When an In atom (in C2H6In; bonded to 2 C, and to As of the surface) of the adsorbed product of the step InMe3 → InMe2* + Me* on bare, unpassivated (110) InAs (coverage 0.64 per nm²) is calculated with r2SCAN ΔSCF on r2SCAN+rVV10 geometries (remark: not checked against measurements; the product may have lower forms), the core-level In 3d5/2 binding-energy shift (relative to In bonded to 3 C in gaseous InMe3) is -0.86 eV, the initial-state part of the In 3d5/2 shift (relative to In bonded to 3 C in gaseous InMe3) is 1.27 eV and the final-state (screening) part of the In 3d5/2 shift (relative to In bonded to 3 C in gaseous InMe3) is -2.13 eV.
When the silver interstitial (Ag_i) in cubic ordered AlSb0.125As0.875 in F-43m, no. 216 (an ordered alloy) is calculated with DD-RSH-CAM (remark: a lower state may be missing; a less sure level; may be too deep; less sure for a partly filled d or f shell; this method missed its lab check), the transition level above valence band (+1/0) is 1.74 eV and the transition level below conduction band (+1/0) is 0.05 eV.
We ran PBEsol ΔSCF on r2SCAN+rVV10 geometries on a surface Zn atom (bonded to O and 2 F, and to N of the adsorbate; 0.1 Å below the adsorbate-free surface's top heavy atom) beside intact adsorbed SiMe3(NMe2) on fluorinated wurtzite ZnO(10-10), with 11.9 F per nm² (coverage 0.75 per nm²) (remark: its lab check passed, but had no case like this; the surface is metastable, as it has a lower form; a bond of the surface opens) and found that its core-level Zn 2p3/2 binding-energy shift (relative to the substrate's own line) is 0.59 eV.
When nickel on a lattice site (Ni_Ge) in germanium (in its lowest form at each charge) is calculated with r²SCAN, the relaxation volume (charge -2, Fermi level at the valence band top) is -4.7 Å³, the relaxation volume (charge -2, Fermi level at the conduction band bottom) is -19.6 Å³, the slope of the formation energy with tensile biaxial strain in the (001) plane (charge -2, Fermi level at the valence band top, minimum over orientations) is -4 meV/%, the slope of the formation energy with tensile biaxial strain in the (001) plane (charge -2, Fermi level at the valence band top, maximum over orientations) is 43 meV/%, the slope of the formation energy with tensile strain under uniaxial stress along [110] (charge -2, Fermi level at the valence band top, minimum over orientations) is -40 meV/% and the slope of the formation energy with tensile strain under uniaxial stress along [110] (charge -2, Fermi level at the valence band top, maximum over orientations) is 36 meV/%.